First-principles data

## high quartz (silicon(IV) oxide), +3% biaxial strain in the (10-10) plane, other dimensions held
DFT (PBE) results
remark: doubtful
mh* (harmonic average over directions): 2.738 m0

## Cd2CsKN4Y2 in I-42m
r2SCAN+rVV10 results
mh* (harmonic average over directions): 1.772 m0

## Co4Eu7Ge12In in P4/m
PBE+U results
formation energy per atom: -0.43 eV per atom

## BaO18W6 in P6mm
DFT-LDA results
remark: doubtful: it includes the strain energy of another functional's geometry
formation energy per atom: -2.63 eV per atom